First-principles data

* Ga7AlP3As5 (space group Cm), S dopant on an As site (S_As) (site 4 of 5), 1/10 substitution: DFT (PBEsol) (remark: doubtful) substitution energy E_sub 0.23 eV